Simulation summary

We ran one-shot HSE06 on r2SCAN+rVV10 orbitals and geometries on an unsupported 4-cation-layer (111) slab cleaved from ferroelectric o-ZrO<sub>2</sub> (Pca21) (polar axis c, bare) (remark: not checked against measurements) and found that its polymorph energy of the bulk from which the slab was cut, measured from the monoclinic (P21/c) bulk is 62.4 meV per cation.
When a freestanding (112)-oriented tetragonal HfO<sub>2</sub> (P42/nmc) thin film with a thickness of 8 cation layers (indexed on a 3.6 × 3.6 × 5.2 Å cell, bare) is calculated with r2SCAN+rVV10 (remark: not checked against measurements), the polymorph energy of the bulk from which the slab was cut, measured from the monoclinic (P21/c) bulk is 127.8 meV per cation.
We ran PBEsol on r2SCAN+rVV10 geometries on a free-standing (001) film of 2 cation layers cut from polar orthorhombic (Pca21) Hf0.5Zr0.5O2 (polar axis c, Hf and Zr in alternate planes, 1×2 cell, with 1 × (O²⁻ added on the positive face and O²⁻ taken off on the negative face) per 53 Å² cell, faces named by its polarization as cut) (remark: not checked against measurements) and found that its polymorph energy of the bulk from which the slab was cut, measured from the monoclinic (P21/c) bulk is 55.8 meV per cation.